| Formula | Space group | System | Method | Remark | Result |
|---|---|---|---|---|---|
| trigonal GeSi3 | No. 156 | neutral vacancy on the Si sublattice (next to 3 Ge and 1 Si), under -1.5% of biaxial strain in the (0001) plane, 36-atom cell, Si-rich | PBE | - | formation energy 2.27 eV |
| chalcopyrite ZnSiAs2 | No. 122 | (110) surface plane, 4.0 Å film | HSE03 | - | electron affinity 4.18 eV |
| ThSi2 | I41/amd | (110) surface, 7.2 Å film | r2SCAN+SOC | doubtful: it includes the strain energy of another functional's geometry | surface energy 0.97 J/m2 |
| layered LiTiO2 | - | (11-20) surface plane, 8.6 Å film | PBEsol | - | work function 2.86 eV |
| TiSiC2 | P63mc | - | MACE-MPA-0 (machine-learned potential) | - | shear modulus (Hill average) 60.17 GPa; Young's modulus (Hill average) 161.2 GPa; elastic constant C11 277.9 GPa; elastic constant C12 167.9 GPa; elastic constant C13 96.20 GPa; elastic constant C33 248.8 GPa |
| TaS2 | - | Cl on the S site in a sheet, 1 in 24 | r2SCAN | doubtful | substitution energy -0.75 eV |
| rhombohedral HgZn4S5 | No. 160 | (11-20) surface plane, 7.7 Å film | PBEsol | - | surface energy 0.40 J/m2 |
| monoclinic Sr2HfZrS4O2 | No. 12 | - | LDA | - | density 5.238 g/cm³; mean distance to the nearest neighbour 2.347 Å; lattice constant a 7.907 Å; lattice constant b 9.994 Å; lattice constant c 6.257 Å; β of the conventional cell 129.1 ° |
| orthorhombic RuWO5 | No. 38 | (010) surface plane, 5.9 Å film | LDA | - | work function 5.28 eV |
| trigonal Sc5AlN6 | No. 157 | - | PBEsol | - | mean electron effective mass 0.43 m_e |
| orthorhombic ZrPtS4 | No. 74 | - | rev-vdW-DF2 | - | mean electron effective mass 0.40 m_e |
| rhombohedral MgZnO2 | No. 166 | - | r2SCAN | - | formation energy -2.25 eV/atom |